Calculated properties

When a hcp Os(10-11)/δ-Ni2Si(100) junction, coincidence cell 2 is calculated with r2SCAN+rVV10, the W_sep is 4.67 J/m^2, the minimum distance across the interface d_min is 2.33 angstrom and the contact potential difference is 0.804 eV.
We ran r²SCAN on ordered Mg0.75Cd0.125Zn0.125O in P4/mmm and found that its E_f is -2.51 eV/atom.
We ran r2SCAN+rVV10 on Sc2Bi in P4/nmm and found that its E_f is -0.68 eV/atom.
When a hexagonal NdGa2(0001)/zinc-blende AlSb(111)A junction, coincidence cell 4 is calculated with r2SCAN+rVV10, the minimum distance across the interface d_min is 3.03 angstrom and the interface dipole Δ is -0.208 eV.
When a tetragonal Hf5Te4(110)/trigonal Ta2C(01-11) junction is calculated with r2SCAN+rVV10, the W_sep is 1.88 J/m^2, the minimum distance across the interface d_min is 2.35 angstrom and the contact potential difference is -1.01 eV.
When P63mc ZnO(10-10) on Pmc21 AlGaN2(110) [wurtzite (10-10)], fit 2 is calculated with r2SCAN+rVV10 with HSE06 band edges, the valence-band edge of the film above that of the substrate is -0.474 eV and the conduction-band edge of the film above that of the substrate is -2.34 eV.
We ran r²SCAN on the (103) face of BeZnGa4SnGeP8 in P-42m and found that its E_surf is 1.06 J/m^2.
When Fm-3m Pd(111) on P42/mnm MoO2(101) is calculated with r2SCAN+rVV10, the W_sep is 2.55 J/m^2 and the minimum distance across the interface d_min is 2.11 angstrom.
We ran r2SCAN+rVV10 with HSE06 band edges on cuprite Cu2O(111) on a hexagonal Ba4Ta2O9(0001) substrate and found that its valence-band edge of the film above that of the substrate is 1.83 eV and its conduction-band edge of the film above that of the substrate is -1.82 eV.
We ran HSE06 with spin–orbit coupling on the Ga0.6875In0.3125As/In0.3125Al0.375Ga0.3125As interface, coherently strained to (001)-oriented In0.25Al0.75As and found that its conduction-band edge of the second layer above that of the first layer is 0.375 eV, its valence-band edge of the first layer above that of the second layer is 0.210 eV, its calculated Eg(first layer) is 0.801 eV and its calculated Eg(second layer) is 1.39 eV.
We ran r2SCAN+rVV10 on Pd(001) on CuAlO2(01−12) (delafossite structure) (remark: this method failed a lab check: a work of adhesion's change between two substrates) and found that its W_sep is 1.44 J/m^2, its metal–substrate work of adhesion Wa (not exceeding 2σ_metal) is 1.44 J/m^2 and its contact angle is 108 °.
We ran r2SCAN+rVV10 with HSE06 band edges on P6/mmm YSi2(10-10) on P21/c ZrO2(111) (remark: this method failed a lab check: a barrier's change between two metals on one substrate) and found that its electron injection barrier is 1.16 eV and its hole injection barrier is 4.04 eV.